Calculated properties

When a Σ = 11 (995)/(-3 -3 13) asymmetrical tilt boundary about the [1-10] axis in f.c.c. aluminum is calculated with r²SCAN (remark: not checked against measurements; a lower structure may exist), the work of separation of the interface is 1.67 J/m².
When the gas-phase dissociative ionization e⁻ + SiH2(NH2)2 → SiH2(NH2) + NH2⁺ + 2 e⁻ is calculated with r2SCAN-D4//ωB97X-D3(BJ) (remark: not checked against measurements), the 0 K thermochemical limit for the reaction is 15.33 eV.
When the band of the bend of OH bonded to Si (mixed with the motion of the slab's own bonds; Si-O stretch of OH bonded to Si; 2 modes per cell) at the reacting site before the step O-H* + SiH2I2 → O-SiH2I* + HI on SiO2(101) (α-cristobalite, 4.9 single silanols/nm²) (1.6 nm² cell) is calculated with GGA-PBEsol (remark: not checked against measurements; rough, from few k-points), the I_IR per cell (in-plane, x + y) is 110 km/mol.
We ran HISS on defect complex of an oxygen vacancy and an added nitrogen atom near the a-HfO2/a-In3GaZn2O8 heterointerface (0.5 Å into the amorphous In3GaZn2O8 from interface 2) (remark: one site in one model; the defect moves or rebonds away from this site; a lower structure may be missing; includes a wider rearrangement of the stack; not checked against measurements) and found that its binding energy E_b referenced to an isolated N atom, positive for a bound state, with the defect charge unchanged at +2 is 1.51 eV, its N binding energy with E_F at the valence band edge of a-In3GaZn2O8 (free-atom reference, positive = bound) is 2.98 eV, its binding energy of N relative to a free N atom (positive if bound), Fermi level at midgap of amorphous In3GaZn2O8 is 1.51 eV and its binding energy with respect to atomic N (positive = exothermic binding) at E_F = E_C of amorphous In3GaZn2O8 is 3.80 eV.
When gaseous pyrrolidine⁺ (doublet, cation of: pyrrolidine) is calculated with ωB97X-D3(BJ), the length of the shortest C-H bond is 1.098 angstrom, the max. C-H bond distance is 1.113 angstrom, the minimum C-C bond length is 1.532 angstrom, the longest C–C bond distance is 1.537 angstrom, the d(C-N) is 1.442 angstrom and the d(N-H) is 1.020 angstrom.
We ran HSE06 ΔSCF on an O atom (bonded to 3 Hf at 2.05 to 2.19 Å; 5.4 Å from the defect's centre; 4.1 Å into the amorphous HfO2 from the interface) at an O vacancy with added 2 F (charge 0; 0.8 Å into the amorphous HfO2 from the interface) in a stack of amorphous HfO2 on amorphous InGaZnO4 (remark: atoms' shifts narrowly missed their lab check; one small model of the interface; includes a wider rearrangement of the stack; atoms move off their sites) and found that its O 1s chemical shift relative to the same atom in the absence of the defect is -0.20 eV.
We ran r2SCAN+rVV10 on BCl3 adsorbed on fluorinated α-Al2O3(0001), with 15.3 bridging F per nm² (coverage 0.73 per nm², intact) (remark: not checked against measurements) and found that its ΔE_ads (negative means binding) is -0.31 eV.
We ran r2SCAN on r2SCAN+rVV10 geometries on the reaction Si-H + H2O → Si-OH + H2 of one molecule with one Si-H bond in hydrogenated amorphous silicon carbonitride (SiCN:H) with 39% H (modelled as Si36N22C28H54) (at one 1.5 Å bond picked for a low transition state, with the attacked Si bonded to 1 H, 1 N and 2 C, and the leaving H to 1 Si) (remark: barely checked against measurements; the glass is a bond-switching model; probably about 0.2 eV too low, to judge by coupled cluster on molecules) and found that its transition-state energy relative to the gas-phase molecule and pristine glass is 1.38 eV and its reaction barrier measured from the molecule's most stable state beside the bond is 1.70 eV.
We ran r²SCAN on a Ga atom (bonded to 4 O; 3.84 Å from the defect) at an O vacancy (charge 0; the missing O was bonded to 3 Ga; nearest metals Ga at 1.3 Å, Ga at 1.8 Å, Ga at 1.9 Å, Ga at 3.2 Å and Ga at 3.4 Å) in amorphous Ga2O3 (remark: such values missed their lab check; a learned potential made the glass; includes a lasting rearrangement of the glass) and found that its C_Q (e²qQ/h) of ⁷¹Ga is -9.0 MHz and its η (EFG) is 0.75.
We ran B2GP-PLYP-D3(BJ)//ωB97X-D3(BJ) on the gas-phase ion-pair dissociation e⁻ + CFBrI → CBrI⁺ + F⁻ + e⁻ (remark: not checked against measurements) and found that its 0 K thermochemical limit for the reaction is 9.22 eV.
We ran PBE0-D3(BJ)/SMD//B3LYP-D4 on Si–O bond cleavage in SiF3-OSiH3 (SiO2 cluster model) by HF with H3PO4 in aqueous solution (3 further explicit waters, etchant at 1 mol/L, its parts already together, associative path) (remark: this method missed its lab check; the change with temperature is unreliable) and found that its log₁₀(k_TST/s⁻¹) per bond (80 °C, [preassociated etchant] = 1 M) is 5.2 and its log₁₀(k_TST/s⁻¹) per bond (160 °C, [preassociated etchant] = 1 M) is 4.7.
We ran r2SCAN with semicore states on a Ga atom (bonded to 5 O at 1.86 to 2.08 Å) in amorphous GaZnO_x (Ga/Zn = 5/1) (defect-free, quenched sample 2) (remark: such values missed their lab check; a learned potential made the glass) and found that its C_Q (e²qQ/h) of ⁷¹Ga is -18.4 MHz.